r2SCANh predicts that a neutral Cu vacancy (site 1 of 3) in TiCu3O4 in P2/m (32-atom cell) has a total spin moment ms of the cell of 3 Bohr magnetons and a largest on-site spin moment of 0.706 Bohr magnetons. PET-OMAD-S (machine-learned potential) predicts that Ru2Si in C2/m has a V/N of 13 A^3/atom. SCAN+rVV10 gives the (11-20) surface of MgPbSSe in P-6m2 (8.0 Å film) an EA of 3.5 eV. DFT (PBEsol) gives a neutral missing Se atom (v(Se)) (site 4 of 5) in a sheet of Ga6Se5S (vs. pure elements, 36 atoms/cell) a defect formation energy of 2.6 eV. DFT (PBEsol) gives a Sn dopant on a Sb site (Sn(Sb)) in tetragonal ordered InP0.25As0.25Sb0.5 in P-4m2, tetragonal (substitution level 1/8) (remark: doubtful) a total spin moment ms of the cell of 0.248 Bohr magnetons and a largest on-site spin moment of 0.047 Bohr magnetons. HISS predicts that monoclinic Fe3NbLi4O12 in P2, monoclinic (remark: not the ground state) has a calculated largest energy gap near the Fermi level of 1.416 eV, a calculated occupied-unoccupied gap of 1.416 eV and a largest on-site spin moment of 2.886 Bohr magnetons. GFN1-xTB (tight binding) predicts that rhombohedral PbTi17O18 in R3m, rhombohedral has an electronic density of states near the Fermi level (within about 0.4 eV) of 1.564 states/eV per atom. r2SCAN+rVV10 predicts that a Ni dopant on an Al site (Ni(Al)) in cubic ytterbium dialuminide in Fd-3m, cubic (substitution level 1/16) has a substitutional energy of 0.0 eV. r2SCAN meta-GGA predicts that a neutral Na-on-Ta antisite (Na(Ta)) (site 1 of 2) in trigonal Ta3Sr2NaO9 in P-3m1, trigonal (45-atom supercell) has a mean radial displacement of the defect's first coordination shell (positive outward) of 0.152 angstrom and a maximum atomic displacement in the host lattice of 0.413 angstrom. DFT (PBEsol) predicts that hexagonal FeZrSb in P63mc, hexagonal has an elastic constant C13 of 87.92 GPa, an elastic constant C33 of 179.8 GPa, an elastic constant C44 of 77.26 GPa, a largest on-site spin moment of 1.039 Bohr magnetons, an isotropic Poisson ratio (VRH) of 0.292 and a longitudinal wave speed cL in a polycrystal of 5.195 km/s. PET-MAD-S 1.6 (machine-learned potential) predicts that a Te dopant on a Se site (Te(Se)) in a sheet of ordered HfS1.5Se0.5 (substitution level 1/6) has a substitutional energy of 0.8 eV. optPBE-vdW predicts that a (100)-oriented orthorhombic Co3Mo2Si4 surface in Imm2, orthorhombic (d_slab = 7.7 Å) has an electron work function of 4.8 eV. HSE06 hybrid DFT gives trigonal Ga2Ir2LaSr in P-3m1, trigonal an electronic density of states near the Fermi level (within about 0.2 eV) of 0.542 states/eV per atom. DFT (PBEsol) predicts that a neutral missing Nb atom (v(Nb)) (next to 4 Nb and 4 Ta) in monoclinic Nb8Ta3 in C2/m, monoclinic (Ta-rich case, periodic cell with 33 atoms) has a defect formation energy of 3.0 eV. HSE06 hybrid DFT gives a film with its surfaces parallel to the (100) planes of ordered Ca3Ga0.5Al0.5 (approximately 13 Å in thickness, {110}-oriented with respect to the parent tetragonal axes) (remark: doubtful: this k-mesh is coarse for a metal) an electron work function of 3.0 eV. r2SCAN meta-GGA predicts that a Sb dopant on a S site (Sb(S)) (site 2 of 5) in trigonal ordered Cd0.125Zn0.875S0.625Se0.375 in P3m1, trigonal (substitution level 1/15) has a substitutional energy of 3.0 eV. r2SCAN meta-GGA gives a (100)-oriented tetragonal PdV2 surface in P4/nmm, tetragonal (d_slab = 4.4 Å) an average nearest-neighbor distance of 2.422 angstrom, a film thickness (nucleus to nucleus) of 3.521 angstrom and a smallest interatomic separation of 2.098 angstrom. optPBE-vdW predicts that Hf substituting for Ti in TiCoSi in P-62m (1 in 9) (remark: doubtful: it includes the strain energy of another functional's geometry) has a substitutional energy of 0.1 eV. rMGGAC gives tetragonal ordered Ba0.5Sr0.125Ca0.375 in P4/mmm, tetragonal an electronic density of states near the Fermi level (within about 0.4 eV) of 1.612 states/eV per atom. TASK gives alpha-PbO2-type germania (remark: doubtful) a directionally averaged hole effective mass (harmonic mean) of 1.159 m₀. HSE06 hybrid DFT predicts that a neutral missing As atom (v(As)) (site 2 of 4) in triclinic Pd4Zr2HfAs4 in P1, triclinic (vs. pure elements, 33 atoms/cell) (remark: doubtful: it includes the strain energy of another functional's geometry) has a defect formation energy of 3.7 eV. PET-OMat-S (machine-learned potential) predicts that orthorhombic Mn2TiCrZr2 in Cmcm, orthorhombic has a heat of formation of -0.1 eV atom⁻¹. DFT (PBEsol) gives Cu2GeTe3 in Imm2 a heat of formation of -0.1 eV atom⁻¹. In the lab, Cu2GeTe3 (phase not stated) shows a formation enthalpy of -92 kJ/mol, or -0.159 eV/atom (298 K, EMF). r2SCAN meta-GGA predicts that MgCd5SeTe5 in Pm has a lattice parameter a of 7.914 angstrom, a unit cell dimension b of 4.580 angstrom and a c of 11.20 angstrom.